Calculated properties

At the HSE06 level, HgP2 (space group P63/mmc, hexagonal) (remark: doubtful: it relaxed to a cell whose proportions differ from the given one's by over 8%) shows a formation energy of 0.0 eV per atom.

At the MS2 level, Be4IrTl (space group F-43m, cubic) (remark: doubtful: it includes the strain energy of another functional's geometry) shows a formation energy of 0.0 eV per atom.

At the PET-OMAD-S (machine-learned potential) level, Mg2NbN3 (space group C2/c) shows a formation energy of -1.1 eV per atom.

According to r²SCAN, In2SeBr2Cl2 (space group Fmmm, orthorhombic) has a formation energy of -0.6 eV per atom.

According to PBEsol, BaPbF2Br2 (space group P4mm, tetragonal) has a formation energy of -2.5 eV per atom.

According to r²SCAN, W2AlSb3 (space group P-4m2) has a formation energy of 0.4 eV per atom.

According to HSE06, NbNiB4 (space group Cmmm) (remark: doubtful: it includes the strain energy of another functional's geometry) has a formation energy of -0.3 eV per atom.

According to MS0, CaCdHf2O6 (space group Imm2, orthorhombic) has a formation energy of -3.1 eV per atom.

At the PBEsol level, Ge3Si2C (space group I-4m2) shows a formation energy of 0.4 eV per atom.

According to HSE06, Cu2AlInSe4 (space group I-4, tetragonal) (remark: doubtful: it includes the strain energy of another functional's geometry) has a formation energy of -0.7 eV per atom.

According to OFR2, TaNi2Cu (space group P4/mmm) has a formation energy of -0.1 eV per atom.

According to HSE06, TaNbWAg3 (space group Pm, monoclinic) (remark: doubtful: it includes the strain energy of another functional's geometry) has a formation energy of 0.5 eV per atom.

At the HSE06 level, V2WTi2 (space group R-3m, rhombohedral) (remark: doubtful: it includes the strain energy of another functional's geometry) shows a formation energy of 0.1 eV per atom.

According to PBEsol, NaBSiS4 (space group I-4, tetragonal) has a formation energy of -0.7 eV per atom.

At the PET-OMAD-S (machine-learned potential) level, SrAgSeCl (space group P4/nmm, tetragonal) shows a formation energy of -1.4 eV per atom.

According to rev-vdW-DF2, Y2AgSn (space group Fm-3m) has a formation energy of -0.6 eV per atom.

According to r²SCAN, B3N2As (space group C222, orthorhombic) has a formation energy of -0.2 eV per atom.

At the HSE06 level, Cd2SiGePSbAs2 (space group P1) shows a formation energy of -0.1 eV per atom.

At the r²SCAN level, lutetium oxyfluoride (space group P21/c, monoclinic) shows a formation energy of -4.2 eV per atom.

At the SCAN+rVV10 level, Ba2MnCo3Sb4 (space group C222, orthorhombic) (remark: doubtful: it includes the strain energy of another functional's geometry) shows a formation energy of -0.4 eV per atom.

At the HSE06 level, LiAg2SbS4 (space group I-4, tetragonal) shows a formation energy of -0.4 eV per atom.

According to r²SCAN, Pd4Ag4AlGa (space group Cmmm, orthorhombic) has a formation energy of -0.4 eV per atom.

According to r²SCAN, Sr2AuBi (space group Fm-3m) has a formation energy of -1.0 eV per atom.

According to MS-PBEl, TlLiCu2Br4 (space group I222, orthorhombic) has a formation energy of -0.7 eV per atom.

According to r2SCAN+D3(BJ)-ATM, Ca4Cd4SiGe3 (space group I4mm, tetragonal) has a formation energy of -0.5 eV per atom.

According to r²SCAN, Sn2GePb5 (space group Cmm2) has a formation energy of 0.2 eV per atom.

At the r²SCAN level, Hg5SSe2Te2 (space group R3m, rhombohedral) shows a formation energy of -0.2 eV per atom.

At the PBEsol level, Pb2TiSiO6 (space group P4/mmm, tetragonal) shows a formation energy of -2.2 eV per atom.

At the LDA level, KTl2TaSe4 (space group I-42m, tetragonal) shows a formation energy of -0.8 eV per atom.

At the SCAN+rVV10 level, Cs2Na2PoTe (space group Imma, orthorhombic) (remark: doubtful: it includes the strain energy of another functional's geometry) shows a formation energy of -1.1 eV per atom.

According to PBEsol, CaAuP (space group P63/mmc, hexagonal) has a formation energy of -0.9 eV per atom.

According to SCAN+rVV10, Sn3GeSi6 (space group R3m, rhombohedral) (remark: doubtful: it includes the strain energy of another functional's geometry) has a formation energy of 0.2 eV per atom.